Be3Co2 in Cmcm, orthorhombic by r²SCAN -> mass per unit volume 5.52 g/cm^3, formation energy ΔEcp relative to the most competing phases 56 meV atom⁻¹, crystal binding energy relative to isolated atoms 4.33 eV/atom, total density of states (TDOS) at EF 0.47 per eV per atom
Bi2MnScO6 in C2/c by r2SCAN+U (remark: the magnetic order is undecided) -> maximum local magnetic moment 3.34 μB, saturation magnetisation μ_0M_s 0.00 T, FM stabilisation energy against the most favourable competing order 0.0 meV per magnetic atom
CuPt-ordered GaAlAs2 in R3m by Boltzmann equation in r2SCAN -> wave-like tunneling fraction of the lattice thermal conductivity at 300 K from the Boltzmann transport equation with r2SCAN 0.15 %, ratio of maximum to minimum directional lattice thermal conductivity at 300 K from the Boltzmann transport equation with the r2SCAN functional 1.18, 300 K lattice thermal conductivity (LTC) in the lowest-κ direction from r2SCAN Boltzmann transport calculations 39.22 W/(m K), mean phonon Γ/ω at 300 K (r2SCAN BTE) 0.31 %, isotropic average of the lattice thermal conductivity at 300 K at the r2SCAN level 43.91 W/(m K); vs measured: Al0.5Ga0.5As (alloy, F-43m): thermal conductivity = 11 W/(m K) (alloy)
B2O5Pb2 in P1, triclinic by HSE06 -> BTE-calculated κ_latt in the direction of easiest heat flow at 300 K (DFT-HSE06) 1.45 W/(m K)